Simulation summary

r2SCAN with spin–orbit coupling gives holes in BaYGe4N7 in P63mc a S at carrier concentration 1e+18 cm⁻³ and T = 300 K of 716 μV/K, a S at carrier concentration 1e+19 cm⁻³ and T = 300 K of 518 μV/K, a S at carrier concentration 1e+20 cm⁻³ and T = 300 K of 320 μV/K and a S at carrier concentration 1e+21 cm⁻³ and T = 300 K of 123 μV/K.
r2SCAN predicts that LaS2 in Pnma has a static dielectric constant κ of 18.
r2SCAN gives HfO4Zn2 in C2/m a maximum polar LO phonon wavenumber of 712 cm-1.
r2SCAN gives BaSc2S4 in Cmcm an rms vibrational amplitude of S in the a direction at 298 K of 0.087 angstrom, a u_rms(S) along b at 298 K of 0.093 angstrom and a S c-axis RMS displacement at 298 K of 0.091 angstrom.
HSE06 with spin–orbit coupling predicts that electrons as charge carriers in O4RhScZn in Imma has a maximum power factor per unit relaxation time (PF/τ) for Seebeck magnitudes ≥ 100 μV/K at 300 K of 3.1 ×10¹⁰ W/(m K² s) and a maximum power factor per unit relaxation time (PF/τ) for Seebeck magnitudes ≥ 100 μV/K at 600 K of 11 ×10¹⁰ W/(m K² s).
r2SCAN+rVV10 gives As4BeCdSn2 in I-4 a vibrational free energy at 50 K of 34 meV per atom, a vibrational free energy at 100 K of 29 meV per atom, a vibrational free energy at 200 K of 9 meV per atom, a vibrational free energy at 298 K of -21 meV per atom, a vibrational free energy at 600 K of -157 meV per atom and a vibrational free energy at 1000 K of -395 meV per atom.
r2SCAN with spin–orbit coupling gives Ag2BiO3 in Pnn2 (remark: The undoped crystal's own electrons and holes change the coefficient by 10 μV/K or more up to 10¹⁹ per cm³ at 900 K, and the second set's often at heavier doping and lower temperature too. Those values hang on the gap, and on giving electrons and holes the same relaxation time. r2SCAN usually makes a gap too narrow. HSE06 gives these bands a gap of 1.50 eV) an undoped electrical conductivity over relaxation time along the a axis at 600 K of 0.00063 ×10¹⁸ per Ω m s, an undoped electrical conductivity over relaxation time along the a axis at 900 K of 0.021 ×10¹⁸ per Ω m s, an undoped electrical conductivity over relaxation time along the b axis at 600 K of 0.0013 ×10¹⁸ per Ω m s, an undoped electrical conductivity over relaxation time along the b axis at 900 K of 0.041 ×10¹⁸ per Ω m s, a relaxation-time-normalized electrical conductivity of the undoped crystal parallel to the c axis at 600 K of 0.00094 ×10¹⁸ per Ω m s and a relaxation-time-normalized electrical conductivity of the undoped crystal parallel to the c axis at 900 K of 0.028 ×10¹⁸ per Ω m s.
r2SCAN gives Ge2Pd5Sr in Immm an a-axis resistivity at 300 K of 39 μΩ cm, a ρ (I ∥ b) at 300 K of 12 μΩ cm and a c-axis resistivity at 300 K of 38 μΩ cm.
r2SCAN+U gives O2V in Pbca (temp. 600 K) (remark: These force constants put the top of the spectrum at 813 cm⁻¹, where frozen waves give 856, so the fit is doubtful) a phonon thermal conductivity (κph) of 6.2 W/(m·K), a lattice contribution to thermal conductivity in the isotopically pure limit of 6.3 W/(m·K), a phonon thermal conductivity for a grain size of 100 nm of 5.1 W/(m·K), a phonon thermal diffusivity Dph of 1.7 mm²/s, a volumetric heat capacity at constant volume of 3.70 MJ/(m³ K) and a heat-capacity-weighted phonon–phonon linewidth in per cent of frequency of 3.2.
r2SCAN gives ordered Hg0.2Cd0.8O in C2/m a vibrational free energy at 50 K of 39 meV per atom, a vibrational free energy at 100 K of 35 meV per atom, a vibrational free energy at 200 K of 19 meV per atom, a vibrational free energy at 298 K of -8 meV per atom, a vibrational free energy at 600 K of -130 meV per atom and a vibrational free energy at 1000 K of -351 meV per atom.
r2SCAN gives HfMg2O4 in C2/m a mean coefficient of linear thermal expansion at 200 K of 5.4 ppm/°C, a mean coefficient of linear thermal expansion at 300 K of 7.1 ppm/°C, a mean coefficient of linear thermal expansion at 400 K of 8.1 ppm/°C, a mean coefficient of linear thermal expansion at 500 K of 8.6 ppm/°C, a mean coefficient of linear thermal expansion at 700 K of 9.1 ppm/°C and a mean coefficient of linear thermal expansion at 1000 K of 9.3 ppm/°C.
r2SCAN predicts that EuF10K5Li2 in Pnma (temp. 300 K) has a frequency below which phonons contribute 50% of κL of 45 cm-1 and a frequency below which phonons contribute 90% of κL of 121 cm-1.